- Ba<sub>2</sub>SnPbO<sub>6</sub> in P4/mmm, No. 123: HSEsol (remark: doubtful: the step to a band edge, which was taken from another method's bands, may not hold here) calculated band gap 0.53 eV
- Y<sub>2</sub>Se<sub>2</sub>HI in Pmm2, No. 25, +3% biaxial strain in the (010) plane: GGA-PBEsol distance from iodine to the furthest atom in its first coordination sphere 2.998 Å, relative change in the (010) interplanar spacing -0.639 %